Calculated properties

| compound | symmetry | case | theory | remark | result | expt. |
|---|---|---|---|---|---|---|
| orthorhombic Ga3AgBa2 | Fmmm, orthorhombic | Hf at the Ba position (HfBa) (next to 2 Ag and 10 Ga), 1 out of 8 | LDA | - | mean density of states in a window of roughly ±0.4 eV centred on EF 0.525 states/eV per atom | - |
| TiSTe | P2/m | I substituting for Te, 1 in 8 | r2SCAN+D3(BJ) | - | mean density of states in a window of roughly ±0.4 eV centred on EF 0.427 states/eV per atom | - |
| orthorhombic Ga4AgBa2Ge3 | C222, orthorhombic | Zn at the Ga position (ZnGa) (site 1 of 3), 1 out of 12 | HISS | - | mean density of states in a window of roughly ±0.4 eV centred on EF 0.260 states/eV per atom | - |
| monoclinic NbVO4 | C2/m, monoclinic | - | LDA | - | mean density of states in a window of roughly ±0.4 eV centred on EF 0.494 states/eV per atom; spin polarisation in the vicinity of the Fermi level 94.10 %; maximum spin magnetic moment on a single atom 1.686 μB | - |
| tetragonal V2Sc2GeSi | P4mm, tetragonal | - | HSE06 | - | mean density of states in a window of roughly ±0.4 eV centred on EF 0.432 states/eV per atom; spin polarisation in the vicinity of the Fermi level 32.58 %; maximum spin magnetic moment on a single atom 0.252 μB | - |
| orthorhombic Ta2TiZrSi8 | Pmm2, orthorhombic | Pb at the Ti position (PbTi), 1 out of 4 | PBEsol | - | mean density of states in a window of roughly ±0.4 eV centred on EF 0.389 states/eV per atom | - |
| tetragonal Sn3Au6Pd7 | P4/mmm, tetragonal | neutral Sn vacancy (VSn) (next to 12 Pd), 32-atom host supercell | PBEsol | - | mean density of states in a window of roughly ±0.4 eV centred on EF 0.432 states/eV per atom | - |
| orthorhombic In4NiPd | Fmmm, orthorhombic | - | PBEsol | - | mean density of states in a window of roughly ±0.4 eV centred on EF 0.463 states/eV per atom | - |
| cubic Cu4ScMg | F-43m, cubic | - | BEEF-vdW | - | mean density of states in a window of roughly ±0.4 eV centred on EF 0.497 states/eV per atom | - |
| trigonal MoZrCN | P3, trigonal | Nb at the Zr position (NbZr) (3-fold site), 1 out of 9 | TM | - | mean density of states in a window of roughly ±0.4 eV centred on EF 0.425 states/eV per atom | - |
| Y3PAs2 | C2/m | - | r2SCAN | - | mean density of states in a window of roughly ±0.4 eV centred on EF 0.089 states/eV per atom | - |
| trigonal Zr2ScBa3O9 | P-3m1, trigonal | Sr at the Ba position (SrBa) (site 2 of 2), 1 out of 6 | rev-vdW-DF2 | - | mean density of states in a window of roughly ±0.4 eV centred on EF 0.607 states/eV per atom | - |
| Sr6IrRh | Amm2 | neutral Sr vacancy (site 3 of 4), 24-atom cell | HSE06 | - | mean density of states in a window of roughly ±0.4 eV centred on EF 0.496 states/eV per atom | - |
| cubic CeMg | Pm-3m, cubic | - | r2SCAN | - | mean density of states in a window of roughly ±0.4 eV centred on EF 2.514 states/eV per atom; spin polarisation in the vicinity of the Fermi level 60.69 %; maximum spin magnetic moment on a single atom 0.901 μB | ordered moment 1.85 μB (CsCl type, for Ce, 4.2 K) |
| Zr4AuIn3 | P4/mmm | Ta substituting for Zr (next to 8 In and 4 Zr), 1 in 16 | r2SCAN+SOC | - | mean density of states in a window of roughly ±0.4 eV centred on EF 0.620 states/eV per atom | - |
| monoclinic Bi2In2Ba2P | C2/m, monoclinic | - | HSE06 | - | mean density of states in a window of roughly ±0.4 eV centred on EF 0.261 states/eV per atom | - |
| cubic Fe4VSc | F-43m, cubic | W at the Sc position (W_Sc), 1 out of 4 | PBEsol | doubtful | mean density of states in a window of roughly ±0.4 eV centred on EF 1.279 states/eV per atom; spin polarisation in the vicinity of the Fermi level -10.88 %; total magnetization of the cell 14.47 μB; maximum spin magnetic moment on a single atom 1.498 μB | - |
| A15 PtTi3 | - | Mg at the Pt position (MgPt), 1 out of 8 | r2SCAN | - | mean density of states in a window of roughly ±0.4 eV centred on EF 1.160 states/eV per atom | - |
| trigonal ZrY4Si3 | P-31m, trigonal | vanadium at the Zr position, 1 out of 4 | rVV10 | - | mean density of states in a window of roughly ±0.4 eV centred on EF 0.748 states/eV per atom; spin polarisation in the vicinity of the Fermi level -3.90 %; total magnetization of the cell 1.183 μB; maximum spin magnetic moment on a single atom 1.289 μB | - |
| orthorhombic Ru2W2NbTa3 | Pmm2, orthorhombic | neutral Ta vacancy (VTa) (site 2 of 3), 32-atom host supercell | PBEsol | - | mean density of states in a window of roughly ±0.4 eV centred on EF 0.605 states/eV per atom | - |
| hexagonal NiRu3Mo2 | P-6m2, hexagonal | - | HSE06 | - | mean density of states in a window of roughly ±0.4 eV centred on EF 0.635 states/eV per atom; spin polarisation in the vicinity of the Fermi level -1.68 %; maximum spin magnetic moment on a single atom 0.966 μB | - |
| NiSiP2 | P3m1 | Ge substituting for Si, 1 in 9 | LDA | - | mean density of states in a window of roughly ±0.4 eV centred on EF 0.375 states/eV per atom | - |
| monoclinic InAg6Ni3Sb | Cm, monoclinic | - | BEEF-vdW | - | mean density of states in a window of roughly ±0.4 eV centred on EF 0.493 states/eV per atom | - |
| trigonal Hf6CN | P-31c, trigonal | neutral H in an interstitial position (H_i), 32-atom host supercell | rev-vdW-DF2 | - | mean density of states in a window of roughly ±0.4 eV centred on EF 0.699 states/eV per atom | - |